Relaxed structures from a DFT study of these cases:
- a Si vacancy with N in place of C beside it near the interface of nitrided SiO2 on the polar faces of 4H-SiC
- a Si vacancy near the interface of nitrided SiO2 on the polar faces of 4H-SiC

They can include metastable forms and reference structures, such as a clean host or a free molecule. Learned potentials proposed many of the starting structures, and made any amorphous part.

A periodic cell (C82H3N14O62Si121, charge +4, net moment 1 μB), relaxed in r2SCAN:
282
Lattice="11.0972 0 0 -0.4268 11.089 0 -0.4669 -0.38 26.8402" pbc="T T T"
C 7.977 0.714 0.536
C 3.252 7.259 0.641
C 0.221 7.924 0.649
C 2.01 2.067 0.716
C 6.309 6.518 0.739
C 10.114 2.95 0.792
N 4.993 1.388 0.925
C 1.196 5.05 0.863
N 8.376 8.795 0.894
N 5.393 9.586 0.868
N 2.442 10.271 0.946
N 10.533 10.98 0.904
N 7.077 3.619 0.971
N 4.173 4.282 0.979
N 9.227 5.834 1.01
Si 7.1 10.033 1.234
Si 9.709 1.152 1.294
Si 6.671 1.91 1.335
Si 5.022 7.895 1.281
Si 1.988 8.605 1.337
Si 10.037 9.317 1.292
Si 1.562 0.348 1.353
Si 3.738 2.587 1.354
Si 0.745 3.326 1.422
Si 8.759 4.138 1.42
Si 5.819 4.773 1.431
Si 2.921 5.49 1.424
Si 8.042 7.093 1.405
Si 4.132 10.785 1.355
Si -0.176 6.233 1.459
C 9.674 1.141 3.212
C 6.698 1.866 3.238
C 4.972 7.778 3.186
C 1.985 8.5 3.219
C 10.12 9.24 3.21
C 7.117 10.036 3.177
C 4.129 10.746 3.25
C 1.566 0.387 3.252
C 3.697 2.596 3.262
C 0.73 3.338 3.298
C 8.816 4.094 3.296
C 5.839 4.835 3.303
C 2.865 5.567 3.293
C -0.135 6.292 3.312
C 7.96 7.062 3.281
Si 8.82 10.504 3.84
Si 6.263 0.155 3.87
Si 3.268 0.881 3.896
Si 0.284 1.614 3.889
Si 8.391 2.363 3.886
Si 5.408 3.095 3.895
Si 2.436 3.832 3.915
Si 10.529 4.565 3.92
Si 7.54 5.331 3.919
Si 4.563 6.067 3.903
Si 1.574 6.787 3.901
Si 9.676 7.542 3.904
Si 6.686 8.312 3.854
Si 3.7 9.027 3.864
Si 0.707 9.761 3.876
C 6.264 0.145 5.773
C 3.27 0.878 5.799
C 0.287 1.613 5.792
C 8.398 2.356 5.786
C 5.414 3.098 5.788
C 2.432 3.839 5.803
C 10.533 4.575 5.803
C 7.543 5.325 5.805
C 4.561 6.068 5.796
C 1.573 6.795 5.794
C 9.675 7.54 5.793
C 6.678 8.287 5.762
C 3.698 9.012 5.766
C 0.715 9.747 5.78
C 8.823 10.488 5.753
Si 1.568 0.38 6.424
Si 9.678 1.118 6.401
Si 6.693 1.865 6.409
Si 3.714 2.603 6.415
Si 0.723 3.343 6.409
Si 8.824 4.084 6.411
Si 5.838 4.825 6.418
Si 2.859 5.564 6.422
Si -0.137 6.303 6.413
Si 7.964 7.05 6.411
Si 4.982 7.787 6.412
Si 1.998 8.515 6.41
Si 10.103 9.261 6.405
Si 7.114 10 6.396
Si 4.134 10.735 6.405
C 9.673 1.121 8.295
C 6.683 1.873 8.302
C 3.712 2.608 8.301
C 0.715 3.353 8.293
C 8.82 4.09 8.297
C 5.832 4.827 8.31
C 2.854 5.564 8.315
C -0.143 6.313 8.302
C 7.962 7.051 8.305
C 4.977 7.787 8.305
C 1.992 8.518 8.299
C 10.101 9.268 8.299
C 7.109 9.999 8.292
C 4.131 10.74 8.299
C 1.552 0.38 8.352
Si 7.954 0.632 8.915
Si 4.98 1.372 8.94
Si 2.007 2.118 8.915
Si 10.103 2.853 8.89
Si 7.117 3.598 8.931
Si 1.143 5.086 8.921
Si 9.25 5.814 8.927
Si 6.255 6.552 8.939
Si 3.275 7.29 8.945
Si 0.284 8.037 8.928
Si 8.393 8.773 8.933
Si 5.402 9.502 8.944
Si 2.43 10.233 8.945
Si 10.937 -0.113 8.956
Si 4.134 4.327 8.951
N 10.324 10.935 10.726
C 7.935 0.636 10.809
C 4.982 1.376 10.848
C 2.06 2.323 10.758
C 10.109 2.827 10.782
C 7.129 3.602 10.831
C 1.132 5.121 10.828
C 9.255 5.81 10.83
C 6.256 6.552 10.836
C 3.269 7.281 10.847
C 0.263 8.072 10.832
C 8.394 8.775 10.83
C 2.57 10.096 10.8
C 4.144 4.334 10.866
C 5.4 9.491 10.851
Si 9.657 1.087 11.329
Si 0.697 3.391 11.344
Si 6.687 1.883 11.448
Si 8.844 4.075 11.426
Si 7.965 7.055 11.435
Si 10.094 9.321 11.435
Si 3.728 2.598 11.504
Si 5.862 4.833 11.481
Si 2.854 5.567 11.469
Si -0.155 6.343 11.461
Si 4.971 7.762 11.495
Si 1.963 8.498 11.501
Si 7.1 9.997 11.456
Si 4.141 10.755 11.509
C 9.691 1.075 13.227
C 0.743 3.198 13.211
C 6.717 1.883 13.319
C 7.986 7.062 13.298
C 7.098 9.995 13.345
C 3.736 2.595 13.428
C 8.889 4.058 13.355
C 5.907 4.836 13.392
C 2.854 5.55 13.375
C -0.132 6.318 13.391
C 4.964 7.731 13.417
C 1.975 8.469 13.376
C 10.126 9.323 13.351
C 4.142 10.726 13.4
Si 0.326 1.457 13.503
C 1.632 0.339 13.932
Si 8.437 2.343 13.912
Si 2.434 3.834 13.867
Si 10.588 4.587 13.878
Si 7.636 5.35 13.937
Si 8.786 10.49 13.94
Si 6.282 0.164 13.99
Si 5.491 3.136 14.041
Si 9.649 7.612 13.953
Si 6.685 8.261 13.987
Si 3.686 8.984 13.955
Si 4.577 5.984 14.063
Si 1.575 6.736 14.092
Si 0.721 9.648 14.125
Si 3.395 0.887 14.152
C 0.831 3.711 14.812
O 8.527 2.155 15.532
O 7.948 5.448 15.538
H 6.7 8.253 15.466
H 0.589 2.943 15.554
O 3.483 8.936 15.571
O 8.618 10.72 15.564
N 6.386 0.432 15.717
O 3.749 1.005 15.742
O 4.53 5.66 15.684
N 9.494 7.777 15.659
N 5.474 3.131 15.782
N 1.638 6.766 15.857
N 0.735 9.344 15.85
Si 8.015 0.745 16.221
Si 2.163 8.388 16.341
Si 5.181 1.502 16.379
Si 8.989 6.312 16.439
O 10.371 5.417 16.619
Si 10.451 8.746 16.747
Si 5.04 4.518 16.767
Si 0.611 6.212 17.191
O 6.139 5.224 17.716
O 0.003 7.628 17.729
O 8.005 0.889 17.787
O 3.933 3.925 17.822
O 8.265 6.759 17.77
O 2.617 8.326 17.851
O 9.758 9.681 17.851
O 5.044 1.577 17.983
O 1.153 5.612 18.604
Si 6.901 6.382 18.555
O 6.004 7.721 18.673
O 0.318 0.633 18.813
Si 4.039 2.606 18.791
O 2.582 1.938 18.932
Si 10.033 10.474 19.244
Si 7.656 0.411 19.302
O 2.088 10.376 19.323
O 6.058 10.372 19.312
Si 2.501 8.818 19.384
Si 1.766 0.708 19.553
Si 5.574 8.867 19.743
O 9.033 -0.223 19.819
O 7.449 5.837 19.959
Si 0.697 6.346 20.038
O 3.984 8.777 20.001
O 7.431 1.762 20.147
O 10.159 6.218 20.127
O 1.458 7.797 20.101
O 4.62 2.878 20.256
O -0.35 9.793 20.563
Si 8.82 5.535 20.775
O 8.941 3.913 20.884
O 6.276 8.468 21.134
O 1.474 0.832 21.154
Si 7.937 2.728 21.362
O 1.214 5.609 21.391
Si 5.141 2.643 21.767
Si 0.236 10.666 21.826
O 6.566 3.394 21.936
O 5.419 1.085 22.145
O 8.595 6.163 22.241
O 7.599 10.455 22.178
O 8.677 1.857 22.515
Si 6.615 9.228 22.502
O 10.553 0.059 22.761
O 4.011 3.142 22.795
O 1.272 9.892 22.808
Si 9 0.346 23
Si 1.319 5.768 22.987
O 5.295 9.809 23.228
O 2.375 6.918 23.427
Si 5.272 0.239 23.515
Si 7.741 6.646 23.498
O 7.329 8.19 23.475
O 1.843 4.38 23.596
O 6.415 5.727 23.686
O -0.066 6.148 23.731
O 3.719 0.223 23.896
Si 3.201 3.668 24.069
Si 2.03 10.364 24.163
O 8.661 0.039 24.58
O 6.143 0.863 24.762
O 4.205 4.696 24.832
Si 5.306 5.868 24.83
O 8.656 6.58 24.824
O 4.585 7.325 24.763
Si 2.994 7.547 24.758
O 2.542 9.057 24.963
O 1.496 0.134 25.138
O 2.661 2.54 25.104
Si 10.135 6.054 25.059
O -0.056 2.179 25.207
O 8.251 2.397 25.352
Si 7.603 0.881 25.478
O 9.983 4.492 25.474
Si 1.419 1.66 25.667
Si 9.725 2.924 25.801
O 2.511 6.698 26.123
O -0.259 7.179 26.113
O 6.145 5.891 26.224
H 0.775 4.663 26.612

A periodic cell (C82H3N14O62Si121, charge +4, net moment 1 μB), relaxed in r2SCAN:
282
Lattice="11.0972 0 0 -0.4268 11.089 0 -0.4669 -0.38 26.8402" pbc="T T T"
C 7.978 0.714 0.531
C 3.251 7.256 0.633
C 0.223 7.922 0.641
C 2.011 2.066 0.713
C 6.309 6.516 0.733
C 10.115 2.949 0.788
N 4.994 1.388 0.921
C 1.196 5.049 0.859
N 8.377 8.795 0.89
N 5.395 9.586 0.864
N 2.444 10.272 0.943
N 10.534 10.98 0.901
N 7.078 3.619 0.967
N 4.173 4.281 0.976
N 9.227 5.834 1.006
Si 7.101 10.034 1.228
Si 1.563 0.349 1.348
Si 9.709 1.153 1.289
Si 6.673 1.91 1.329
Si 3.738 2.586 1.349
Si 5.023 7.896 1.275
Si 1.989 8.607 1.332
Si 10.038 9.318 1.287
Si 0.746 3.325 1.417
Si 8.76 4.137 1.415
Si 5.819 4.772 1.427
Si 2.922 5.487 1.42
Si 8.043 7.093 1.4
Si 4.134 10.785 1.35
Si -0.175 6.231 1.454
C 1.567 0.386 3.248
C 9.676 1.14 3.208
C 6.7 1.866 3.233
C 4.973 7.777 3.18
C 1.987 8.499 3.213
C 10.122 9.239 3.205
C 7.119 10.036 3.172
C 4.131 10.746 3.246
C 3.699 2.596 3.258
C 0.731 3.337 3.294
C 8.817 4.094 3.292
C 5.84 4.835 3.298
C 2.866 5.566 3.289
C -0.134 6.292 3.307
C 7.961 7.062 3.275
Si 6.687 8.312 3.85
Si 8.821 10.505 3.836
Si 6.265 0.156 3.866
Si 3.269 0.881 3.893
Si 0.285 1.614 3.886
Si 8.392 2.364 3.882
Si 5.409 3.095 3.892
Si 2.437 3.832 3.912
Si 10.529 4.565 3.917
Si 7.541 5.331 3.916
Si 4.563 6.066 3.899
Si 1.575 6.786 3.897
Si 9.678 7.541 3.9
Si 3.701 9.028 3.86
Si 0.708 9.762 3.873
C 8.825 10.488 5.748
C 6.266 0.146 5.769
C 3.271 0.878 5.795
C 0.29 1.612 5.789
C 8.4 2.356 5.781
C 5.415 3.099 5.784
C 2.434 3.839 5.799
C 10.535 4.575 5.799
C 7.545 5.325 5.801
C 4.562 6.068 5.791
C 1.574 6.794 5.79
C 9.677 7.539 5.789
C 6.68 8.287 5.757
C 3.7 9.012 5.762
C 0.716 9.746 5.775
Si 1.571 0.378 6.423
Si 9.68 1.118 6.399
Si 6.695 1.865 6.408
Si 3.716 2.603 6.415
Si 0.725 3.342 6.409
Si 8.827 4.083 6.411
Si 5.841 4.824 6.417
Si 2.861 5.562 6.421
Si -0.135 6.301 6.413
Si 7.967 7.048 6.41
Si 4.985 7.785 6.409
Si 1.999 8.513 6.406
Si 10.104 9.259 6.403
Si 7.117 9.999 6.393
Si 4.137 10.736 6.401
C 9.675 1.122 8.289
C 6.684 1.875 8.298
C 3.713 2.608 8.297
C 0.717 3.352 8.289
C 8.822 4.091 8.294
C 5.833 4.828 8.307
C 2.854 5.564 8.313
C -0.141 6.313 8.3
C 7.964 7.052 8.302
C 4.978 7.787 8.3
C 1.993 8.516 8.295
C 10.102 9.267 8.294
C 7.111 10 8.287
C 4.135 10.742 8.295
C 1.554 0.379 8.352
Si 7.957 0.633 8.915
Si 4.982 1.375 8.942
Si 2.009 2.119 8.92
Si 10.106 2.853 8.894
Si 7.12 3.599 8.933
Si 1.144 5.083 8.926
Si 9.252 5.814 8.929
Si 6.258 6.552 8.94
Si 3.277 7.29 8.943
Si 0.284 8.036 8.93
Si 8.395 8.773 8.934
Si 5.406 9.501 8.94
Si 2.437 10.23 8.935
Si 10.934 -0.115 8.957
Si 4.137 4.328 8.953
N 10.313 10.933 10.714
C 7.934 0.641 10.802
C 4.982 1.383 10.846
C 2.063 2.326 10.752
C 10.112 2.83 10.78
C 7.13 3.607 10.829
C 1.131 5.12 10.828
C 9.255 5.814 10.828
C 6.257 6.556 10.834
C 3.27 7.292 10.842
C 0.26 8.076 10.831
C 8.391 8.778 10.828
C 5.395 9.491 10.844
C 2.597 10.077 10.797
C 4.147 4.343 10.862
Si 9.659 1.091 11.337
Si 0.7 3.387 11.364
Si 8.847 4.077 11.433
Si 7.966 7.059 11.442
Si 10.095 9.331 11.45
Si 6.69 1.889 11.454
Si 3.72 2.606 11.511
Si 5.862 4.838 11.486
Si 2.848 5.57 11.476
Si -0.156 6.345 11.47
Si 4.971 7.766 11.504
Si 1.949 8.5 11.53
Si 7.103 10.009 11.462
Si 4.145 10.771 11.532
C 9.7 1.077 13.216
C 0.743 3.196 13.22
C 6.722 1.886 13.318
C 7.989 7.065 13.3
C 7.102 9.999 13.343
C 3.739 2.601 13.425
C 8.893 4.061 13.355
C 5.909 4.838 13.389
C 2.857 5.555 13.371
C -0.132 6.322 13.387
C 4.968 7.734 13.417
C 1.972 8.47 13.389
C 10.13 9.326 13.359
C 4.151 10.727 13.405
Si 0.367 1.422 13.485
C 1.648 0.331 13.856
Si 8.452 2.34 13.91
Si 2.432 3.837 13.867
Si 10.595 4.588 13.882
Si 7.639 5.351 13.939
Si 8.796 10.499 13.939
Si 6.284 0.167 13.993
Si 5.49 3.136 14.039
Si 9.654 7.618 13.96
Si 6.69 8.265 13.989
Si 3.684 8.985 13.963
Si 3.361 0.883 14.137
Si 4.578 5.985 14.064
Si 1.574 6.734 14.102
Si 0.73 9.69 14.154
C 0.835 3.733 14.816
O 8.529 2.159 15.531
O 7.942 5.448 15.539
H 6.7 8.261 15.467
H 0.605 2.958 15.551
O 3.481 8.92 15.576
O 8.617 10.722 15.561
N 6.389 0.434 15.716
O 3.751 1.005 15.724
O 4.537 5.66 15.682
N 9.493 7.77 15.664
N 5.474 3.13 15.779
N 1.643 6.739 15.859
N 0.74 9.332 15.87
Si 8.018 0.748 16.219
Si 2.151 8.373 16.342
Si 5.174 1.498 16.369
Si 8.988 6.307 16.441
O 10.364 5.403 16.622
Si -0.631 8.733 16.749
Si 5.038 4.514 16.765
Si 0.611 6.194 17.187
O 6.133 5.217 17.722
O 0.003 7.605 17.734
O 8.008 0.888 17.786
O 3.928 3.919 17.816
O 8.26 6.751 17.772
O 2.624 8.294 17.85
O 9.756 9.658 17.855
O 5.039 1.571 17.974
O 1.151 5.593 18.603
Si 6.895 6.377 18.555
O 5.997 7.716 18.673
O 0.304 0.624 18.817
Si 4.031 2.597 18.779
O 2.575 1.925 18.919
Si 10.026 10.459 19.241
Si 7.654 0.403 19.295
O 2.074 10.359 19.3
O 6.051 10.368 19.305
Si 2.497 8.804 19.373
Si 1.76 0.694 19.538
Si 5.566 8.865 19.737
O 9.025 -0.238 19.818
O 7.443 5.839 19.964
Si 0.695 6.335 20.029
O 3.978 8.778 20.002
O 7.427 1.751 20.146
O 10.157 6.21 20.126
O 1.458 7.786 20.101
O 4.607 2.865 20.249
O -0.356 9.783 20.565
Si 8.817 5.53 20.769
O 8.934 3.907 20.877
O 1.485 0.816 21.144
O 6.271 8.47 21.13
Si 7.931 2.723 21.355
O 1.211 5.598 21.386
Si 5.133 2.635 21.757
Si 0.235 10.661 21.819
O 6.558 3.388 21.928
O 5.412 1.078 22.142
O 8.599 6.152 22.242
O 7.599 10.454 22.181
O 8.67 1.858 22.515
Si 6.614 9.226 22.498
O 10.556 0.067 22.755
O 4.007 3.138 22.79
O 1.266 9.887 22.811
Si 9.002 0.348 22.994
Si 1.319 5.763 22.978
O 5.297 9.805 23.233
O 2.378 6.912 23.419
Si 5.27 0.235 23.513
Si 7.742 6.643 23.492
O 7.33 8.186 23.468
O 1.84 4.379 23.598
O 6.416 5.724 23.684
O -0.062 6.15 23.728
O 3.719 0.215 23.902
Si 3.2 3.664 24.063
Si 2.026 10.359 24.161
O 8.668 0.043 24.578
O 6.143 0.863 24.758
O 4.205 4.692 24.829
Si 5.306 5.864 24.824
O 8.656 6.58 24.822
O 4.584 7.321 24.765
Si 2.993 7.544 24.75
O 2.534 9.05 24.964
O 1.495 0.13 25.14
O 2.663 2.538 25.102
Si 10.135 6.053 25.05
O -0.056 2.178 25.205
O 8.249 2.4 25.351
Si 7.603 0.882 25.47
O 9.985 4.492 25.472
Si 1.419 1.658 25.661
Si 9.725 2.924 25.795
O 2.51 6.692 26.119
O -0.257 7.18 26.109
O 6.145 5.888 26.221
H 0.776 4.661 26.608

A periodic cell (C82H3N14O62Si121, charge +2, net moment 1 μB), relaxed in r2SCAN:
282
Lattice="11.0972 0 0 -0.4268 11.089 0 -0.4669 -0.38 26.8402" pbc="T T T"
C 7.99 0.714 0.556
C 2.032 2.072 0.722
C 3.288 7.302 0.702
C 0.211 7.964 0.693
C 10.133 2.952 0.804
C 6.346 6.527 0.761
N 5.01 1.392 0.941
C 1.219 5.073 0.875
N 8.38 8.804 0.904
N 5.409 9.584 0.883
N 10.549 10.987 0.914
N 7.098 3.62 0.985
N 4.196 4.298 0.988
N 9.254 5.838 1.021
N 2.454 10.267 0.959
Si 9.732 1.151 1.31
Si 5.031 7.868 1.276
Si 1.996 8.568 1.335
Si 10.052 9.306 1.299
Si 7.108 10.026 1.258
Si 1.582 0.342 1.365
Si 6.686 1.915 1.356
Si 3.76 2.602 1.365
Si 0.768 3.345 1.425
Si 8.781 4.147 1.429
Si 5.846 4.79 1.439
Si 2.947 5.531 1.429
Si 8.053 7.091 1.405
Si 4.143 10.775 1.368
Si -0.154 6.266 1.467
C 9.688 1.149 3.228
C 4.997 7.791 3.205
C 1.994 8.52 3.246
C 10.133 9.26 3.228
C 7.132 10.046 3.201
C 1.582 0.398 3.268
C 6.713 1.871 3.261
C 3.716 2.607 3.274
C 0.749 3.351 3.303
C 8.834 4.101 3.307
C 5.859 4.842 3.314
C 2.885 5.583 3.305
C -0.115 6.309 3.327
C 7.985 7.074 3.288
C 4.143 10.752 3.268
Si 8.841 10.503 3.849
Si 6.277 0.154 3.885
Si 3.288 0.888 3.902
Si 0.304 1.622 3.886
Si 8.412 2.366 3.892
Si 5.428 3.104 3.905
Si 2.459 3.848 3.909
Si 10.549 4.582 3.913
Si 7.562 5.345 3.917
Si 4.589 6.081 3.901
Si 1.595 6.809 3.908
Si 9.694 7.561 3.906
Si 6.702 8.313 3.858
Si 3.714 9.023 3.867
Si 0.727 9.764 3.887
C 6.272 0.149 5.802
C 3.289 0.896 5.82
C 0.303 1.631 5.796
C 8.419 2.36 5.803
C 5.431 3.107 5.811
C 2.452 3.859 5.803
C 10.547 4.597 5.798
C 7.564 5.341 5.807
C 4.588 6.082 5.796
C 1.593 6.821 5.811
C 9.694 7.567 5.806
C 6.699 8.297 5.777
C 3.714 9.022 5.789
C 0.734 9.776 5.815
C 8.839 10.495 5.77
Si 1.585 0.417 6.428
Si 9.699 1.116 6.394
Si 6.709 1.87 6.414
Si 3.719 2.624 6.421
Si 0.735 3.369 6.376
Si 8.837 4.101 6.393
Si 5.859 4.843 6.411
Si 2.885 5.591 6.401
Si -0.124 6.331 6.396
Si 7.985 7.068 6.41
Si 5.001 7.8 6.412
Si 2.015 8.542 6.433
Si 10.124 9.287 6.419
Si 7.128 10.009 6.404
Si 4.135 10.742 6.425
C 9.71 1.099 8.309
C 6.71 1.866 8.316
C 3.72 2.635 8.337
C 0.709 3.406 8.258
C 8.829 4.099 8.275
C 5.862 4.839 8.31
C 2.891 5.594 8.289
C -0.132 6.343 8.28
C 7.995 7.06 8.316
C 5.002 7.793 8.314
C 7.128 10 8.311
C 4.12 10.74 8.35
C 1.587 0.451 8.386
C 2.009 8.553 8.353
C 10.135 9.293 8.352
Si 10.09 2.852 8.835
Si 7.993 0.625 8.928
Si 4.997 1.378 8.929
Si 1.992 2.214 8.949
Si 7.138 3.6 8.921
Si 4.163 4.364 8.93
Si 1.17 5.151 8.856
Si 9.278 5.814 8.919
Si 6.286 6.562 8.937
Si 8.416 8.783 8.943
Si 5.417 9.505 8.948
Si -0.079 -0.092 8.954
Si 3.3 7.308 8.953
Si 0.302 8.034 8.955
Si 2.399 10.28 9.013
C 10.155 2.78 10.683
C 1.201 5.118 10.716
C 8.053 0.6 10.83
C 4.993 1.349 10.826
C 7.171 3.577 10.82
C 4.174 4.348 10.846
C 9.299 5.774 10.825
C 6.3 6.547 10.84
C 8.439 8.784 10.842
C 3.298 7.281 10.864
C 0.288 8.003 10.868
C 5.388 9.49 10.851
N 0.041 -0.156 10.955
Si 0.833 3.315 10.984
C 2.262 10.297 10.976
Si 6.755 1.857 11.444
Si 8.91 4.03 11.417
Si 8.021 7.025 11.442
Si 9.777 1.117 11.452
Si 3.891 2.658 11.499
Si 5.923 4.822 11.487
Si 2.864 5.553 11.492
Si -0.1 6.248 11.482
Si 5.003 7.744 11.505
Si 1.983 8.46 11.52
Si 10.141 9.223 11.515
Si 7.119 9.98 11.469
Si 4.098 10.718 11.488
C 1.564 -0.02 11.701
C 0.877 3.199 12.722
C 1.603 0.267 13.265
C 9.775 1.104 13.313
C 6.725 1.837 13.302
C 3.72 2.549 13.328
C 8.959 3.985 13.32
C 8.029 7.008 13.301
C 7.129 9.965 13.347
C 4.165 10.658 13.348
C 5.949 4.788 13.392
C 2.863 5.453 13.418
C -0.083 6.179 13.424
C 4.997 7.681 13.422
C 1.994 8.412 13.385
C 10.129 9.254 13.392
Si 0.428 1.743 13.761
Si 2.266 3.677 13.832
Si -0.3 4.287 13.787
Si 3.348 0.809 13.927
Si 8.454 2.305 13.917
Si 7.719 5.277 13.923
Si 3.708 8.927 13.947
Si 6.277 0.114 13.954
Si 5.486 3.086 13.999
Si 9.704 7.509 13.969
Si 6.729 8.214 13.987
Si 8.82 10.496 13.963
Si 4.588 5.92 14.064
Si 1.602 6.667 14.106
Si 0.738 9.643 14.073
C 0.792 3.19 15.062
O 8.414 2.144 15.546
O 8.016 5.376 15.527
H 6.747 8.21 15.466
O 3.595 0.929 15.556
O 3.509 8.912 15.562
O 8.55 10.707 15.581
N 6.29 0.381 15.682
N 5.355 3.057 15.737
O 4.573 5.64 15.692
N 9.538 7.717 15.668
N 0.757 9.386 15.812
N 1.669 6.749 15.87
H 0.733 3.168 16.148
Si 7.917 0.724 16.207
Si 5.012 1.412 16.275
Si 2.16 8.397 16.314
Si 9.035 6.251 16.443
Si 5.022 4.46 16.748
O 10.416 5.383 16.685
Si -0.604 8.731 16.711
Si 0.65 6.206 17.203
O 6.147 5.137 17.701
O 8.251 6.711 17.742
O 0.057 7.638 17.718
O 7.902 0.854 17.776
O 3.92 3.893 17.823
O 2.608 8.392 17.834
O 9.776 9.647 17.823
O 4.846 1.462 17.879
Si 6.896 6.317 18.53
O 1.191 5.62 18.627
O 5.984 7.649 18.678
O 0.279 0.607 18.82
Si 3.976 2.55 18.757
O 2.489 1.968 18.957
Si 10.014 10.428 19.227
Si 7.618 0.354 19.289
O 6.018 10.317 19.307
Si 2.481 8.83 19.378
O 2.085 10.397 19.367
Si 1.715 0.708 19.573
Si 5.551 8.807 19.739
O 8.567 10.787 19.77
O 7.453 5.785 19.936
Si 0.698 6.345 20.048
O 3.962 8.736 19.995
O 7.426 1.704 20.143
O 10.158 6.183 20.113
O 1.435 7.812 20.093
O 4.627 2.758 20.205
O -0.375 9.777 20.567
Si 8.82 5.494 20.762
O 8.936 3.867 20.865
O 6.251 8.432 21.136
O 1.415 0.834 21.17
Si 7.92 2.692 21.347
O 1.208 5.632 21.41
Si 5.125 2.6 21.74
Si 0.207 10.648 21.839
O 6.543 3.375 21.884
O 5.439 1.062 22.159
O 8.585 6.118 22.223
O 7.592 10.424 22.157
O 8.645 1.828 22.513
Si 6.611 9.195 22.5
O 3.981 3.121 22.741
O 10.522 0.031 22.773
O 1.259 9.887 22.81
Si 8.968 0.318 23.007
Si 1.307 5.774 23.014
O 5.309 9.792 23.244
O 7.349 8.156 23.447
Si 5.279 0.221 23.534
Si 7.739 6.603 23.492
O 2.368 6.912 23.451
O 1.835 4.366 23.577
O 6.405 5.701 23.671
O -0.084 6.134 23.743
O 3.718 0.212 23.871
Si 3.197 3.654 24.041
Si 2.035 10.347 24.166
O 8.624 0.004 24.577
O 4.599 7.313 24.728
O 6.138 0.853 24.781
O 4.214 4.669 24.787
Si 5.307 5.855 24.835
O 8.641 6.535 24.814
Si 3 7.52 24.799
O 2.571 9.052 24.949
O 1.508 0.126 25.138
O 2.668 2.523 25.076
Si 10.132 6.058 25.096
O -0.047 2.162 25.215
O 8.272 2.368 25.356
Si 7.601 0.866 25.506
O 9.989 4.476 25.476
Si 1.432 1.653 25.676
Si 9.738 2.916 25.816
O 2.523 6.701 26.132
O -0.288 7.155 26.129
O 6.143 5.852 26.219
H 0.796 4.699 26.625
